| Crystal | Symmetry | System | Theory | Remark | Result |
|---|---|---|---|---|---|
| AlN(10-10) with one NH2 adsorbed at each top-layer Al site and one H at each top-layer N site | - | Si atom (in Cl3Si; bonded to 3 Cl, and to 2 N of the surface) of the adsorbed product of the step N-H* + SiCl4 → N-SiCl3* + HCl, coverage 1.08 per nm² | r2SCAN+rVV10 | the product may have lower forms | shortest Si–Cl bond length 2.09 Å; d_max(Si–Cl) 2.21 Å; minimum adsorbate–substrate bond length d(Si–N) 1.71 Å; Si-N bond length to surface (max) 1.98 Å; z − z(top heavy atom of the adsorbate-free surface) 1.2 Å |
| second TS of hydrolytic Si–O bond scission by H2O in aqueous Si(OSiH3)(OH)2-OH (a molecular model of SiO2) | - | 3 further explicit waters, in pure water, associative path; at this point: 2 H transfers | ωB97M-V/SMD//B3LYP-D4 | - | Si-O WBO (bond to leaving group) 0.64; intrinsic atomic orbital (IAO) charge on the Si center 1.86 e; IAO partial charge of the leaving oxygen atom -0.88 e |
| In2O3 with an amorphous structure | - | In atom (bonded to 6 O; 3.71 Å from the defect) at an O vacancy (charge +2; the missing O was bonded to 4 In; nearest metals In at 2.2 Å, In at 2.6 Å, In at 2.7 Å, In at 2.8 Å and In at 3.6 Å) | HSE06 on r2SCAN geometries | such values missed their lab check, which had only other elements; a learned potential made the glass; includes a lasting rearrangement of the glass | quadrupole coupling constant C_Q of ¹¹⁵In 289 MHz |
| α-SnO | - | K substitutional on Sn, charge -1, atom: Sn with 4 O at 2.15 to 2.30 Å, 3.7 Å from the defect | DFT-r2SCAN | - | ground-state q_Bader(Sn) 1.32 e; Sn Bader charge variation ΔQ with respect to the perfect lattice 0.00 e |
| freestanding ZrO2 membrane with (101) faces and 8 cation layers, derived from the polar oIII polymorph (Pca2_1) | - | polar axis c, with 1 × (O replaced by NH) on each face per 37 Å² cell | one-shot HSE06 on r2SCAN+rVV10 orbitals and geometries | not checked against measurements; includes the effect of the field from its faces' net charge; the bare film is only metastable; it may have no barrier to the lower form; only metastable | formation energy per NH replacing one O of the pristine slab, using NH3 and producing H2O (negative if favorable) 0.856 eV |
| cubic Ir | Fm-3m, #225 | (111) cleavage with Pb replacing Ir atoms at the fracture plane, 3.91 Pb per nm² or 1 per 4 primitive cells of the plane, neutral cell, cut between atomic planes 2.22 Å apart, with Pb in the crystal before cleaving | DFT-r2SCAN | - | Pb Bader charge 0.91 e; shortest Pb-Ir interatomic distance 2.718 Å; out-of-plane expansion at the sheet 0.17 Å |
| O vacancy in the interface region of SiO2 on relaxed Si0.25Ge0.75(001) | - | 4.0 Å into the amorphous SiO2 from interface 1, at a site bonded to 2 Si | TASK | one site in one model; not converged with the cell's size; the same calculation in HSE06 missed its lab check | effective correlation energy U_eff at charge state +1 -2.10 eV |
| reaction acac* → CH3C(O)CHC(CH2)O* + H* on Al/Cu-terminated η2-CuAl(001) (axes b < c < a) | - | acac: acetylacetonate | rev-vdW-DF2 | not checked against measurements | reaction energy with each species adsorbed separately -0.42 eV |
| cubic Al2Sc | Fd-3m, #227 | freestanding 1.96 nm thick membrane with (111) surface orientation, made, 17 atomic layers, both faces Al-terminated and cut 1.64 Å above the next Sc layer, 300 K, current along [1-21] | DFT-r2SCAN | not checked against measurements | width-normalized ballistic conductance 10.4 G₀/nm; G_ballistic/A 0.411 ×10¹⁵ S/m²; ballistic G/A as a fraction of the bulk value 0.751; conductivity relative to bulk at the same constant relaxation time 0.643 |
| surface-fluorinated (-111)-oriented monoclinic HfO2 (fluorine areal density 18.3 nm⁻²) | - | S atom (bonded to H and C, and to Hf of the surface) of intact adsorbed BuSH, coverage 0.76 per nm² | r2SCAN ΔSCF on r2SCAN+rVV10 geometries | not checked against measurements; the surface is metastable, as it has a lower form; a bond of the surface opens | core-level S 2p3/2 binding-energy shift (relative to S bonded to H and C in gaseous BuSH) 0.68 eV; initial-state part of the S 2p3/2 shift (relative to S bonded to H and C in gaseous BuSH) 2.14 eV; final-state (screening) part of the S 2p3/2 shift (relative to S bonded to H and C in gaseous BuSH) -1.46 eV |
| Ru(0001), with a quarter layer of O in hcp hollows (2×2) | - | W atom (in Cl4W; bonded to 4 Cl, and to O and 2 Ru of the surface) of reacted WCl6 (split into Cl4W (on O and Ru) and 2 × Cl (on Ru)), coverage 0.99 per nm² | r2SCAN+rVV10 | other products may be lower | shortest W–Cl bond length 2.33 Å; d_max(W–Cl) 2.75 Å; distance from adsorbate W to the bonded surface O atom 1.75 Å; minimum adsorbate–substrate bond length d(W–Ru) 2.53 Å; W-Ru bond length to surface (max) 2.84 Å; z − z(top heavy atom of the adsorbate-free surface) 1.0 Å |
| amorphous In-Ga-Zn oxide (In:Ga:Zn = 2:1:3) | - | Zn atom (bonded to 4 O; 2.45 Å from the defect) at interstitial H (charge +1; as a hydroxyl; nearest metals Zn at 2.4 Å, In at 2.7 Å, In at 2.7 Å, Zn at 2.9 Å and Zn at 3.0 Å) | DFT-r2SCAN | such values missed their lab check; a learned potential made the glass | ⁶⁷Zn quadrupolar coupling constant C_Q -22.8 MHz; asymmetry parameter η of the electric field gradient tensor 0.22 |
| amorphous InGaZnO4 with 2 F substituted for each O at 0.9 per nm², from the bare surface | - | recoil ejection of GaF from the surface, kick along the outward normal to the group GaF as a whole with ligands that it shared with its neighbours, which has 3 Ga-O, 1 Ga-F and 1 F-In bonds to the surface and whose Ga lies 1.48 Å below the highest atom, 1.16 nm² cell at 0 K, one trajectory after a recoil of 17.18 eV, the departing fragment being the kicked atoms with any ligands that hung on them, less any that have broken away | r2SCAN molecular dynamics | a learned potential made the glass | decelerating force on the departing fragment at 8.75 fs 4.38 eV/Å; decelerating force on the departing fragment at 18.06 fs 4.29 eV/Å; decelerating force on the departing fragment at 27.95 fs 4.80 eV/Å; decelerating force on the departing fragment at 39.19 fs 5.11 eV/Å; decelerating force on the departing fragment at 51 fs 5.18 eV/Å; decelerating force on the departing fragment at 65.31 fs 2.10 eV/Å |
| CH2C(O)CHC/Ni2Al3(10-11) (Al-terminated) | - | - | r2SCAN+rVV10//rev-vdW-DF2 | the same calculation in rev-vdW-DF2 missed its lab check | formation energy (gas-phase references: CH4, H2O, H2) 2.99 eV |
| gaseous ScCl3(py) | - | name: trichloro(pyridine)scandium | B2GP-PLYP-D3(BJ)//ωB97X-D3(BJ) | not checked against measurements | vertical ionization potential 10.52 eV; adiabatic IP 9.73 eV; EA_vert 0.85 eV; adiabatic EA 1.35 eV; vertical detachment energy of the anion 1.67 eV |
| amorphous Si4O5N2 | - | reaction Si-O + H2 → Si-H + H-O of one molecule with one Si-O bond, at one 1.63 Å bond picked as typical, with the attacked Si bonded to 2 O and 2 N, and the leaving O to 2 Si at an angle of 152° to the bond | PBE0-D3(BJ) on r2SCAN+rVV10 geometries | a learned potential made the glass; the highest of 2 saddles | theoretical zone-center band gap of the transition-state supercell 5.79 eV |